RPBE//rev-vdW-DF2 gives the reaction Ru(MeCp)2(g) + 24 O3(g) → Ru(s) + 12 CO2(g) + 7 H2(g) + 24 O2(g) (remark: this method missed its lab check, putting depositions too far uphill) an electronic energy of reaction of -82.27 eV, a reaction free energy at 200 °C with each gas at 1 bar of -94.76 eV, a reaction free energy at 300 °C with each gas at 1 bar of -97.21 eV and a reaction free energy at 400 °C with each gas at 1 bar of -99.62 eV. rev-vdW-DF2 predicts that the reaction 2 MoOF4(g) + 6 HI(g) → Mo(s) + MoO2F2(g) + 3 I2(g) + 6 HF(g) (remark: this method missed its lab check, putting depositions too far uphill) has an electronic energy of reaction of 2.13 eV, a reaction free energy at 200 °C with each gas at 1 bar of 1.33 eV, a reaction free energy at 300 °C with each gas at 1 bar of 1.07 eV and a reaction free energy at 400 °C with each gas at 1 bar of 0.81 eV. RPBE//rev-vdW-DF2 predicts that the reaction TiCpCl3(g) + 4 SiH2I2(g) → TiSi2(s) + CpH(g) + 3/2 SiCl2(g) + 1/2 SiI2(g) + 7 HI(g) (remark: this method missed its lab check, putting depositions too far uphill) has an electronic energy of reaction of 7.60 eV, a reaction free energy at 200 °C with each gas at 1 bar of 4.11 eV, a reaction free energy at 300 °C with each gas at 1 bar of 3.46 eV and a reaction free energy at 400 °C with each gas at 1 bar of 2.81 eV. rev-vdW-DF2 predicts that the reaction 5/9 Al3Sc(s) + Al(CH3)2Cl(g) → 2/3 Al4C3(s) + 1/3 ScCl3(s) + 2/9 ScH2(s) + 25/9 H2(g) (remark: this method missed its lab check, putting depositions too far uphill) has an electronic energy of reaction of -0.65 eV, a reaction free energy at 200 °C with each gas at 1 bar of -1.58 eV, a reaction free energy at 300 °C with each gas at 1 bar of -1.67 eV and a reaction free energy at 400 °C with each gas at 1 bar of -1.76 eV. optB88-vdW//rev-vdW-DF2 predicts that the reaction Rh(C2H4)2(acac)(g) + 23/4 O2(g) → Rh(s) + 2 C2H4(g) + 5 CO2(g) + 7/2 H2O(g) (acac: acetylacetonate) (remark: this method missed its lab check, putting depositions too far uphill) has an electronic energy of reaction of -23.28 eV, a reaction free energy at 200 °C with each gas at 1 bar of -25.79 eV, a reaction free energy at 300 °C with each gas at 1 bar of -26.31 eV and a reaction free energy at 400 °C with each gas at 1 bar of -26.82 eV. rev-vdW-DF2 gives the reaction Ti(N(CH3)2)4(g) + 3 Al(C2H5)3(g) → Al3Ti(s) + 4 CH3NCH2(g) + 9 C2H4(g) + 13/2 H2(g) (remark: this method missed its lab check, putting depositions too far uphill) an electronic energy of reaction of 12.98 eV, a reaction free energy at 200 °C with each gas at 1 bar of 1.36 eV, a reaction free energy at 300 °C with each gas at 1 bar of -0.65 eV and a reaction free energy at 400 °C with each gas at 1 bar of -2.67 eV. RPBE//rev-vdW-DF2 gives the reaction 12 TiAl(s) + AlH(CH3)2(g) → 13/2 TiAl2(s) + 7/2 TiH2(s) + 2 TiC(s) (remark: this method missed its lab check, putting depositions too far uphill) an electronic energy of reaction of -5.28 eV, a reaction free energy at 200 °C with each gas at 1 bar of -3.90 eV, a reaction free energy at 300 °C with each gas at 1 bar of -3.55 eV and a reaction free energy at 400 °C with each gas at 1 bar of -3.21 eV. optB88-vdW//rev-vdW-DF2 gives the reaction Ir(cod)Cp(g) + 13 (CH3)2NNH2(g) → Ir(s) + 13 CH3NCH2(g) + 13 HCN(g) + 43/2 H2(g) (cod: 1,5-cyclooctadiene) (remark: this method missed its lab check, putting depositions too far uphill) an electronic energy of reaction of 21.66 eV, a reaction free energy at 200 °C with each gas at 1 bar of -8.20 eV, a reaction free energy at 300 °C with each gas at 1 bar of -13.11 eV and a reaction free energy at 400 °C with each gas at 1 bar of -18.09 eV.